Simulation summary

crystal, space group, case, functional, ionization potential [eV]
orthorhombic Cd2ZnSe3(010) surface, "Imm2, orthorhombic", thickness t = 12.6 Å, HSE06, 6.17
hexagonal AlB2N3, "P63/mcm, hexagonal", "2D form, N = 3 layers", LDA, 5.60
monoclinic Cd2OS(010) surface, "Cm, monoclinic", thickness t = 5.8 Å, LDA, 5.89
orthorhombic CuGe2As3(100) surface, "Imm2, orthorhombic", thickness t = 4.0 Å, LDA, 4.74
monoclinic InGaP2(010) surface, "Cm, monoclinic", thickness t = 8.0 Å, HSE06, 5.74
hexagonal HCoOCl(11-20) surface, "P63mc, hexagonal", thickness t = 4.9 Å, HSE06, 8.15
Bi2Sb2Ga2Te9, -, 2D form, PBEsol, 4.97
cubic Ba2AuSb(110) surface, "Fm-3m, cubic", thickness t = 8.6 Å, HISS, 3.35